Calculated properties

At the GGA-PBEsol level, orthorhombic In2Ga3AsSb4 [Imm2, No. 44] shows a volume of 29.6 Å³ per atom.
At the HSE level, NiGaGe [P4/nmm] shows a density of states within about 0.4 eV of the Fermi level of 0.258 states/eV per atom.
At the B3PW91 level, tetragonal magnesium germanium nitride [I-42d, No. 122] shows a volume of 11.7 Å³ per atom.
At the r²SCAN level, tetragonal La2AsO2 [I4/mmm, No. 139] (cell parameters taken from Y2AsO2) (remark: without LO-TO splitting) shows a highest zone-center phonon frequency of 535 cm⁻¹.